DFT results

α-cristobalite SiO2 (101) with silanol number αOH = 4.9 nm⁻² (single silanols), O atom (in C2H5Cl2HfO2; bonded to C and Hf; accepting an H bond from O) of the adsorbed product of the step O-HfCl3* + glycol → O-HfCl2(OCH2CH2OH)* + HCl (earlier: HfCl4 binds at O-H and loses Cl as HCl), surface concentration Γ = 0.61 nm⁻² | HSE06 ΔSCF on r2SCAN+rVV10 geometries (remark: not checked against measurements; the product may have lower forms) | core-level O 1s binding-energy shift (relative to O bonded to H and C in gaseous glycol, a mean over 2 such atoms) -1.45 eV
amorphous In-Ga-Zn-O (In:Ga:Zn = 10:1:1), O atom (neighbours Ga at 1.88 Å (which has 4 O), Zn at 1.97 Å (4 O), In at 2.22 Å (5 O), In at 2.33 Å (5 O); 2.85 Å from the defect) at interstitial H (charge -1; as H on metal; nearest metals In at 1.8 Å, Zn at 2.7 Å, In at 2.9 Å, In at 3.3 Å and Ga at 3.3 Å) | r2SCAN ΔSCF (remark: not checked against measurements; a learned potential made the glass; the structure isn't a minimum in HSE06; usually not the lowest form at this charge; without the cell's charged background, about 0.2 eV higher per unit of positive charge) | O 1s core-level shift (CLS) from the mean O binding energy in the pristine film 0.53 eV
HfO2/SiO2/(110) Si heterostructure, O atom (bonded to 3 Hf at 2.01 to 2.21 Å; 2.9 Å from the defect's centre; 2.9 Å into the amorphous HfO2 from the SiO2/HfO2 interface nearest the channel's upper face) at an O vacancy (charge 0; 3.5 Å into the amorphous HfO2 from the SiO2/HfO2 interface nearest the channel's upper face) in a stack | HSE06 ΔSCF (remark: atoms' shifts narrowly missed their lab check; one small model of the interface; not converged with the cell's size) | O 1s chemical shift relative to the same atom in the absence of the defect -0.16 eV
Hf0.5Zr0.5O2/SiO2/(001) Si heterostructure, O atom (bonded to 1 Hf at 2.01 Å and 2 Zr at 2.18 to 2.20 Å; 2.7 Å from the defect's centre; 1.9 Å into the amorphous Hf0.5Zr0.5O2 from the SiO2/Hf0.5Zr0.5O2 interface nearest the channel's lower face) at an O vacancy (charge 0; 2.8 Å into the amorphous Hf0.5Zr0.5O2 from the SiO2/Hf0.5Zr0.5O2 interface nearest the channel's lower face) in a stack | r2SCAN ΔSCF on HSE06 geometries (remark: atoms' shifts narrowly missed their lab check; one small model of the interface; a final state kept from drawing electrons into an empty level; includes this model's interface dipole) | EB(O 1s) − mean EB(O 1s, interior of defect-free a-SiO2 on the upper channel face) -1.89 eV
bare Cu(111), O atom (bonded to P, and to Cu of the surface) of intact adsorbed POCl3, coverage 1.14 per nm² | RPBE ΔSCF on r2SCAN+rVV10 geometries (remark: not checked against measurements; at best metastable, as a reacted form is lower) | O 1s BE shift (after adding the work function of the surface without adsorbates, reference: O attached to P in POCl3 vapor) -1.39 eV
orthorhombic Si2N2O [Cmc2_1], scandium incorporated on the silicon sublattice (ScSi), charge -1, atom: O with 1 Si at 1.59 Å and 1 Sc at 1.91 Å, 1.9 Å from the defect | r2SCAN ΔSCF (remark: such values missed their lab check) | O 1s core-level shift relative to the perfect crystal -2.24 eV | initial-state contribution to the O 1s core-level shift relative to the perfect crystal -1.82 eV | final-state contribution to the O 1s core-level shift relative to the perfect crystal -0.42 eV
baddeleyite-type HfO2, pair made of tungsten incorporated on the hafnium sublattice and zirconium incorporated on the hafnium sublattice (WHf–ZrHf), charge +2, atom: O with 1 W at 1.87 Å, 1 Hf at 2.20 Å and 1 Zr at 2.28 Å, 1.9 Å from the defect | PBEsol ΔSCF on r2SCAN geometries (remark: such values missed their lab check) | O 1s binding energy shift with respect to the corresponding site in the pristine bulk 1.26 eV | O 1s BE shift referenced to the mean over O sites in the pristine host 1.03 eV
amorphous InGaZnO4 with an amorphous Al2O3 overlayer, O atom (bonded to 4 Al at 1.75 to 2.23 Å; 2.5 Å from the defect's centre; 3.3 Å into the amorphous Al2O3 from the interface) at interstitial O (charge -2; 1.8 Å into the amorphous Al2O3 from the interface) in a stack | HSE06 ΔSCF (remark: atoms' shifts narrowly missed their lab check; one small model of the interface; includes a wider rearrangement of the stack; atoms move off their sites) | EB − ⟨EB⟩ for O 1s (average taken inside the amorphous Al2O3 without the defect) -0.54 eV
amorphous SiO2 with an amorphous Hf0.5Zr0.5O2 overlayer, O atom (bonded to 3 Zr at 2.02 to 2.20 Å; 2.1 Å from the defect's centre; 5.1 Å into the amorphous Hf0.5Zr0.5O2 from the interface) at an O vacancy (charge +2; 5.6 Å into the amorphous Hf0.5Zr0.5O2 from the interface) in a stack | HSE06 ΔSCF (remark: atoms' shifts narrowly missed their lab check; one small model of the interface; includes a wider rearrangement of the stack) | O 1s chemical shift relative to the same atom in the absence of the defect 0.42 eV
amorphous In3GaZn2O8 with an amorphous Al2O3 overlayer, O atom (bonded to 3 Al at 1.75 to 1.86 Å; 2.6 Å from the defect's centre; 4.9 Å into the amorphous Al2O3 from the interface) at an O vacancy with added H (charge +3; 4.7 Å into the amorphous Al2O3 from the interface) in a stack | r2SCAN ΔSCF on HSE06 geometries (remark: atoms' shifts narrowly missed their lab check; one small model of the interface; includes a wider rearrangement of the stack; atoms move off their sites; the passivant doesn't stay bonded at the defect) | O 1s chemical shift relative to the same atom in the absence of the defect 2.13 eV
SiO2 on the polar faces of GaN, O atom (bonded to 1 Si at 1.59 Å and 1 Ga at 1.79 Å with an angle of 121°; 3.0 Å from the defect's centre; 1.3 Å into the amorphous SiO2 from the interface at the N face (000-1) of GaN) at an N dangling bond (backed by three Ga) with O in place of the N (charge 0; 1.0 Å into the GaN from the interface at the N face (000-1) of GaN) in a stack | HSE06 ΔSCF (remark: atoms' shifts narrowly missed their lab check; one small model of the interface) | EB − ⟨EB⟩ for O 1s (average taken inside the amorphous SiO2 without the defect) -1.25 eV
Ge(100)-(2×1), with one H on each dimer atom, O atom (in O2; bonded to O, and to Ge of the surface; one of 2 alike) of reacted O2 (inserted into a surface Ge-Ge bond), coverage 0.78 per nm² | HSE06 ΔSCF on r2SCAN+rVV10 geometries (remark: not checked against measurements; other products may be lower; less sure, as electrons probably drifted into a level that the hole pulls down) | ΔEB(O 1s) relative to O bound to 2 H in H2O(g) -3.94 eV
a-Ga-Zn-O (cation ratio Ga:Zn = 2:1), O atom (neighbours Ga at 1.86 Å (which has 5 O), Ga at 1.87 Å (5 O), Zn at 1.93 Å (4 O); 3.87 Å from the defect) at an O vacancy holding one H (charge +1; as H on metal; the missing O was bonded to 3 Ga; nearest metals Ga at 1.6 Å, Ga at 2.2 Å, Ga at 2.7 Å, Zn at 3.2 Å and Ga at 3.5 Å) | LAK ΔSCF on r2SCAN geometries (remark: not checked against measurements; a learned potential made the glass; without the cell's charged background, about 0.2 eV higher per unit of positive charge) | O 1s core-level shift (CLS) from the mean O binding energy in the pristine film -0.17 eV
(100)-oriented orthorhombic Hf0.5Zr0.5O2 on amorphous Al2O3, O atom (bonded to 2 Al at 1.84 to 2.14 Å, 1 Hf at 2.22 Å and 1 Zr at 2.32 Å; 2.2 Å from the defect's centre; 0.1 Å into the amorphous Al2O3 from the interface) at an O vacancy (charge +2; at the interface) in a stack | r2SCAN ΔSCF on HSE06 geometries (remark: atoms' shifts narrowly missed their lab check; one small model of the interface; the alloy is an ordered stand-in) | O 1s chemical shift relative to the same atom in the absence of the defect 0.67 eV
amorphous In-Ga-Zn-O (In:Ga:Zn = 3:1:1), O atom (of those within 4 Å) whose 1s level changes most at an O vacancy holding one H (charge -1; with two electrons trapped on metals) | r2SCAN ΔSCF (remark: not checked against measurements; a learned potential made the glass; without the cell's charged background, about 0.2 eV higher per unit of positive charge; most sites may ionize in a larger cell; some sites aren't minima in HSE06; some sites include a lasting rearrangement of the glass; most sites are probably less stable than at charge +1) | O 1s BE shift vs. the defect-free film's O mean (average of 30 sites) -0.41 eV | ΔBE(O 1s) relative to the O mean in the defect-free film (min of 30 sites) -1.49 eV | XPS binding-energy shift of O 1s from the oxygen average in the defect-free film (highest value among 30 sites) 0.58 eV | O 1s core-level binding energy shift relative to the O average in the defect-free film, averaged over the 3 sites bonded to 2 In and 1 Ga -0.02 eV | O 1s core-level binding energy shift relative to the O average in the defect-free film, averaged over the 3 sites bonded to 2 In and 1 Zn -1.07 eV | O 1s BE shift vs. the defect-free film's O mean (average of the 4 sites with 3 In as bonded neighbors) -0.63 eV
amorphous InGa3Zn2O8 with an amorphous HfO2 overlayer, O atom (bonded to 2 Ga at 1.86 to 1.93 Å and 1 Hf at 2.09 Å; 2.9 Å from the defect's centre; 0.7 Å into the amorphous InGa3Zn2O8 from the interface) at a Ga vacancy with added 2 H (charge -1; 2.9 Å into the amorphous InGa3Zn2O8 from the interface) in a stack | r2SCAN ΔSCF on HSE06 geometries (remark: atoms' shifts narrowly missed their lab check; one small model of the interface; includes a wider rearrangement of the stack) | O 1s chemical shift relative to the same atom in the absence of the defect 0.68 eV
amorphous In-Ga-Zn-O (In:Ga:Zn = 1:4:1), O atom (neighbours Ga at 1.80 Å (which has 4 O), Ga at 2.03 Å (3 O), In at 2.11 Å (5 O); 3.17 Å from the defect) at an O vacancy (charge 0; the missing O was bonded to 1 In and 3 Ga; nearest metals Ga at 1.5 Å, Ga at 2.0 Å, Ga at 2.4 Å, In at 2.5 Å and Ga at 3.2 Å) | HSE06 ΔSCF on r2SCAN geometries (remark: not checked against measurements; a learned potential made the glass) | O 1s core-level shift (CLS) from the mean O binding energy in the pristine film -0.29 eV
amorphous In-Ga-Zn-O (In:Ga:Zn = 4:1:1), O atom (neighbours In at 2.18 Å (which has 5 O), In at 2.26 Å (5 O), In at 2.31 Å (6 O), In at 2.35 Å (5 O); 2.15 Å from the defect) at an O vacancy (charge +2; the missing O was bonded to 2 In and 1 Zn; nearest metals Zn at 1.9 Å, In at 1.9 Å, In at 2.3 Å, In at 3.1 Å and In at 3.2 Å) | HSE06 ΔSCF on r2SCAN geometries (remark: not checked against measurements; a learned potential made the glass; without the cell's charged background, about 0.2 eV higher per unit of positive charge) | O 1s core-level shift (CLS) from the mean O binding energy in the pristine film -0.20 eV
glassy In2O3, O atom (neighbours In at 2.11 Å (which has 6 O), In at 2.13 Å (6 O), In at 2.20 Å (5 O), In at 2.35 Å (6 O); 2.3 Å from the defect) at an O vacancy (charge +2; the missing O was bonded to 4 In; nearest metals In at 2.1 Å, In at 2.3 Å, In at 2.6 Å, In at 2.7 Å and In at 3.3 Å) | r2SCAN ΔSCF (remark: not checked against measurements; a learned potential made the glass; without the cell's charged background, about 0.2 eV higher per unit of positive charge) | O 1s core-level shift (CLS) from the mean O binding energy in the pristine film 0.34 eV
gaseous dimethyl ether (Me2O), O atom (bonded to 2 C), free molecule | all-electron r2SCAN ΔSCF on r2SCAN+rVV10 geometries | ΔEB(O 1s) relative to O bound to 2 H in H2O(g) -1.26 eV
α-quartz GeO2 [P3_121], pair made of aluminum incorporated on the germanium sublattice and silicon incorporated on the germanium sublattice (AlGe–SiGe), charge -1, atom: O with 1 Si at 1.59 Å and 1 Al at 1.74 Å, 1.6 Å from the defect | PBEsol ΔSCF on r2SCAN geometries (remark: such values missed their lab check) | O 1s core-level shift relative to the perfect crystal -1.59 eV
HfO2/SiO2/strained-Si0.75Ge0.25(001) stack (Si in-plane lattice parameter), O atom (bonded to 2 Si at 1.66 to 1.67 Å with an angle of 164°; 2.7 Å from the defect's centre; 2.8 Å into the amorphous SiO2 from the Si0.75Ge0.25/SiO2 interface at the channel's lower face) at interstitial H (charge +1; 2.8 Å into the amorphous SiO2 from the SiO2/HfO2 interface nearest the channel's lower face) in a stack | HSE06 ΔSCF (remark: atoms' shifts narrowly missed their lab check; one small model of the interface; the alloy is an ordered stand-in) | O 1s chemical shift relative to the same atom in the absence of the defect 0.44 eV
(0001) face of hexagonal-phase La2O3 after hydroxylation, with OH at an areal density of 10.0 nm⁻², O atom (in C2H6AlO; bonded to H and Al, and to La of the surface; accepting 2 H bonds from O) of the adsorbed product of the step O-AlEt2* + H2O → O-AlEt(OH)* + C2H6 (earlier: AlEt3 monomer binds at O-H and loses Et as C2H6), surface concentration Γ = 0.83 nm⁻² | r2SCAN ΔSCF on r2SCAN+rVV10 geometries (remark: not checked against measurements; one of several forms of this termination; the surface is metastable, as it has a lower form; the product may have lower forms; a little less sure, as it converged slowly) | ΔEB(O 1s) relative to O bound to 2 H in H2O(g) -3.97 eV | final-state contribution to the O 1s core-level shift relative to O bonded to 2 H in gas-phase H2O -2.68 eV
amorphous SiO2 with an amorphous HfO2 overlayer, O atom (bonded to 2 Si at 1.59 to 1.64 Å with an angle of 124°; 2.7 Å from the defect's centre; 2.2 Å into the amorphous SiO2 from the interface) at an O vacancy with added 2 F (charge 0; 0.5 Å into the amorphous HfO2 from the interface) in a stack | HSE06 ΔSCF (remark: atoms' shifts narrowly missed their lab check; one small model of the interface; includes a wider rearrangement of the stack; includes this model's interface dipole) | EB − ⟨EB⟩ for O 1s (average taken inside the amorphous HfO2 without the defect) 2.14 eV